Computed values

Hf3Pd12Cu (P4/mmm) by r2SCAN -> permittivity at 633 nm (ε1) 23, permittivity at 633 nm (ε2) 28
Y2PdPtGa4 (Amm2) by r2SCAN -> permittivity at 633 nm (ε1) -2.1, permittivity at 633 nm (ε2) 20
orthorhombic ordered IrSn0.5Si0.5 (Pmmn) by r2SCAN -> permittivity at 633 nm (ε1) -1.1, permittivity at 633 nm (ε2) 16
Sc3RhGa2AlSn2 (Amm2) by r2SCAN -> permittivity at 633 nm (ε1) 6.2, permittivity at 633 nm (ε2) 22